- Ca2CuO3 (Immm), P substituting for Cu, 1 in 5: HSEsol density of states N(E) averaged over approximately EF ± 0.4 eV 0.096 states/eV per atom
- hexagonal Ga3Ti10As3 (P-62m), v(Ti)^× (next to 3 As, 3 Ga and 2 Ti), 48-atom supercell: r²SCAN density of states N(E) averaged over approximately EF ± 0.4 eV 0.712 states/eV per atom
- D019 GaFe3, Pt(Fe), 8.33% Pt substitution: r²SCAN density of states N(E) averaged over approximately EF ± 0.4 eV 0.572 states/eV per atom, spin polarisation near the Fermi level -41.76 %, total spin magnetic moment of the cell 28.29 μB, largest on-site spin moment 2.792 μB
- tetragonal PtCo2RuSi2 (P4mm): TASK density of states N(E) averaged over approximately EF ± 0.4 eV 0.602 states/eV per atom, spin polarisation near the Fermi level -17.05 %, largest on-site spin moment 1.088 μB